Calculated properties

| Crystal | Space group | Case | Functional | Surface formation energy [J/m^2] |
|---|---|---|---|---|
| orthorhombic Zr4N(110) | Cmce | d_slab = 5.6 Å | PET-OMat-S (machine-learned potential) | 1.83 |